First-principles data

substitutional In on the Al sublattice at the Σ5 (310)/[001] STGB in θ-CuAl<sub>2</sub>, one solute atom per 0.91 nm²
functional: DFT (r2SCAN)
remark: not checked against measurements
segregation energy from a substitutional site in bulk CuAl2 (negative if bound) (most stable site): -0.35 eV